First-principles data

In3Al2N3P2 (space group Cm)
functional: GGA-PBEsol
volume: 16.6 Å³/atom

Pb3SnSe2Te2 (space group P4/mmm), -0.75% uniaxial strain along [110]
functional: MS1
volume: 31.0 Å³/atom

CuSn2Te3 (space group Immm, no. 71), +1.2% uniaxial strain along [100]
functional: PET-OMAD-S (machine-learned potential)
volume: 26.6 Å³/atom

Ta3HfO8 (space group Cmmm, no. 65)
functional: MACE-MPA-0 (machine-learned potential)
volume: 10.5 Å³/atom

Nb3SnC (space group Cmcm, no. 63), +1% biaxial strain in the (100) plane
functional: GGA-PBEsol
volume: 16.0 Å³/atom

Fe3Ni (space group P2/m, no. 10)
functional: PET-OMat-S (machine-learned potential)
volume: 11.5 Å³/atom

Ba2GeO4 (space group Ama2, no. 40)
functional: r²SCAN
volume: 17.9 Å³/atom

TiNbW2Al12 (space group Pmmm)
functional: HSE
volume: 15.2 Å³/atom

Ca3CdS4 (space group Pmmm, no. 47)
functional: GGA-PBEsol
volume: 21.8 Å³/atom

HgBe3S3Se (space group Pmm2, no. 25)
functional: HSE
volume: 17.4 Å³/atom

Mo4Cu3 (space group Fmmm, no. 69), +1.2% uniaxial strain along [001]
functional: r²SCAN
volume: 14.0 Å³/atom

D022 VAl3, -1% biaxial strain in the (110) plane
functional: r²SCAN
volume: 14.2 Å³/atom

TiV2NbO8 (space group P2/m, no. 10), at 2.5 GPa
functional: SevenNet-l3i5 (machine-learned potential)
volume: 10.9 Å³/atom

In3AlO (space group Pm-3m, no. 221)
functional: mBEEF
volume: 21.1 Å³/atom

Ta2AuAl (space group I4/mmm, no. 139)
functional: HSE
volume: 16.7 Å³/atom

Au2AgSn4 (space group R-3m), at 3 GPa
functional: GGA-PBEsol
volume: 22.7 Å³/atom